Simulation summary

rev-vdW-DF2//r2SCAN+rVV10 gives an inhibitor layer of pinacolborane (bound by HBpin + H* → BC6H12O2* + H2) on amorphous SiO2 with 4.1 OH per nm² (1.45 nm² cell) (remark: r2SCAN+rVV10 missed its lab check on layers' densities and losses; one patch of a glass that a learned potential made; sensitive to the site; the slab has a lower form; this layer may not form) a stepwise reaction energy per added molecule for a coverage increase from 0 to 0.7 molecules/nm² of -1.70 eV, a stepwise reaction energy per added molecule for a coverage increase from 0.7 to 1.4 molecules/nm² of -1.10 eV, a stepwise reaction energy per added molecule for a coverage increase from 1.4 to 2.1 molecules/nm² of -1.28 eV, a stepwise reaction energy per added molecule for a coverage increase from 2.1 to 2.8 molecules/nm² of -0.86 eV and a stepwise reaction energy per added molecule for a coverage increase from 2.8 to 3.4 molecules/nm² of 0.12 eV.